When a sheet of α-PbO (P4/nmm) (2 layers) is calculated with r2SCAN, the CBM depth below vacuum is 2.09 eV.

We ran r2SCAN on lithium indium oxide(11-20) surface (R-3m, #166) (7.9 Å film) and found that its CBM depth below vacuum is 3.65 eV.

We ran r2SCAN on Rb₂SiBrI₅(100) surface (I4mm, #107) (15.8 Å film) and found that its CBM depth below vacuum is 5.24 eV.

Experimentally, TiO2 (rutile, P42/mnm) has an electron affinity of 3.9 eV (approximate). We ran PBEsol on the (100) facet of rutile (titanium dioxide) (4.6 Å film) and found that its CBM depth below vacuum is 4.68 eV.

In experiments on ZnS (zincblende, F-43m), the electron affinity is 3.9 eV. We ran PBE on 9R-zinc sulfide(11-20) surface (5.8 Å film) and found that its CBM depth below vacuum is 3.54 eV.

We ran PBE0@PBE on zinc silicon nitride(11-20) surface (P3m1, #156) (4.6 Å film) and found that its CBM depth below vacuum is 3.73 eV.

When the (11-20) surface of Si2GeSn (R3m) (8.2 Å film, hydrogen-capped) is calculated with HSE06, the CBM depth below vacuum is 3.13 eV.

We ran PBEsol on Mg₃STe₂(11-20) surface (P3m1, #156) (6.5 Å film) and found that its CBM depth below vacuum is 3.31 eV.

When Al₅GaN₆(10-10) surface (P31m, #157) (14.1 Å film) is calculated with LDA, the CBM depth below vacuum is 3.09 eV.

We ran PBE on the (010) surface of GaAlAsSb (Cm) (6.3 Å film) and found that its CBM depth below vacuum is 4.48 eV.

When GeSiO₄(010) surface (Cmmm, #65) (12.3 Å film) is calculated with PBEsol, the CBM depth below vacuum is 5.60 eV.

When strontium nitride iodide(11-20) surface (R-3m, #166) (4.0 Å film) is calculated with PBEsol+D3(BJ), the CBM depth below vacuum is 0.89 eV.

We ran PBEsol on MgInAlO₄(11-20) surface (R3m, #160) (4.9 Å film) and found that its CBM depth below vacuum is 3.92 eV.

Measurements on SnO (P4/nmm) find an electron affinity of 3.8 eV (printed film about 4 nm thick, UPS). When a sheet of tin monoxide (Pmn2₁, #31) (2 layers) is calculated with HSE06+D3(BJ)-ATM, the CBM depth below vacuum is 2.88 eV.

We ran PBE+D3(BJ) on a sheet of W₂SSe₃ (Pmc2₁, #26) (1 layer) (remark: doubtful) and found that its CBM depth below vacuum is 3.67 eV.

When VCoSi(110) surface (F-43m, #216) (11.5 Å film) is calculated with r2SCAN, the CBM depth below vacuum is 4.43 eV.

We ran PBE on a (001) film of BaLa₂HfO₆ (about 9 Å thick (on the ordered crystal's own axes), with Y for the outermost La) and found that its CBM depth below vacuum is 1.54 eV.

We ran rSCAN on SnGe₄Se₂Te₃(010) surface (Cm, #8) (4.1 Å film) and found that its CBM depth below vacuum is 3.99 eV.

When CdS (P63mc) is measured, the electron affinity is 4.5 eV. When the (11-20) surface of CdS (P63/mmc) (11.5 Å film) is calculated with HSE06@PBE, the CBM depth below vacuum is 4.56 eV.

We ran PBE on In₃AsSb₂(11-20) surface (P3m1, #156) (4.5 Å film) and found that its CBM depth below vacuum is 3.43 eV.

We ran LDA on cesium dichloroiodide(11-20) surface (R-3m, #166) (12.0 Å film) and found that its CBM depth below vacuum is 3.90 eV.

We ran PBE on InAlP₂(010) surface (Pmc2₁, #26) (20.8 Å film) and found that its CBM depth below vacuum is 3.89 eV.

We ran PBE on GaAl₂AsSb₂(010) surface (Imm2, #44) (6.4 Å film) and found that its CBM depth below vacuum is 4.77 eV.

When a sheet of Hf₃ZrS₈ is calculated with PBEsol, the CBM depth below vacuum is 5.22 eV.